Computed values

γ2-Mn5Al8 [R3m], Fe substituting for Mn (next to 6 Al and 6 Mn), 1 in 10 | DFT-r2SCAN | ΔE$_{sub}$: 0.04 eV
monoclinic In$_5$Ga$_2$AsSb$_6$ [Cm, no. 8], Ge dopant on a Ga site (next to 1 As and 3 Sb), 1 in 6 | DFT-r2SCAN (remark: doubtful) | ΔE$_{sub}$: 0.90 eV
ilmenite-type LiNbO3 [R-3], Ga substituting for Li, 1 in 8 | AM05 (remark: doubtful: it includes the strain energy of another functional's geometry) | ΔE$_{sub}$: 3.29 eV
tetragonal La$_2$Rh$_4$Ge$_3$Si [P$\bar{4}$m2, no. 115], Au dopant on a Rh site (site 1 of 3), 1 in 16 | DFT-r2SCAN | ΔE$_{sub}$: 1.15 eV
rhombohedral La$_2$PoH$_4$ [R$\bar{3}$m, no. 166], Bi dopant on a Po site, 1 in 4 | DFT-HSE06 | ΔE$_{sub}$: 1.94 eV
rhombohedral intermetallic Mg$_3$Rh$_3$Bi [R$\bar{3}$m, no. 166], As dopant on a Bi site, 1 in 4 | DFT-HSE06 | ΔE$_{sub}$: -0.71 eV
Pd2AgSn4 [R-3m], As substituting for Sn (10-fold site), 1 in 16 | DFT-r2SCAN | ΔE$_{sub}$: 0.34 eV
trigonal titanium arsenide (Ti$_2$As) [P31m, no. 157], Ta dopant on a Ti site (11-fold site), 1 in 18 | DFT-HSE06 | ΔE$_{sub}$: 0.93 eV
trigonal BaYP$_2$O$_8$ [P$\bar{3}$m1, no. 164], Si dopant on a P site, 1 in 6 | DFT-r2SCAN | ΔE$_{sub}$: 2.10 eV
orthorhombic intermetallic Sc$_3$In$_5$ [Cmmm, no. 65], Al dopant on an In site (site 3 of 3), 1 in 20 | DFT (LDA) (remark: doubtful: it includes the strain energy of another functional's geometry) | ΔE$_{sub}$: 0.14 eV
cubic scandium rhodium germanide (Sc$_4$Rh$_7$Ge$_6$) [Im$\bar{3}$m, no. 229], Al dopant on a Ge site, 1 in 12 | DFT-r2SCAN | ΔE$_{sub}$: 0.15 eV
trigonal gallium aluminum phosphide (GaAl$_2$P$_3$) [P3m1, no. 156], B dopant on a Ga site (site 2 of 2), 1 in 8 | DFT-PBEsol | ΔE$_{sub}$: 1.36 eV